Simulation summary

Cs₃C₂Br (space group Cm) by r²SCAN → V/N 47.0 Å³ per atom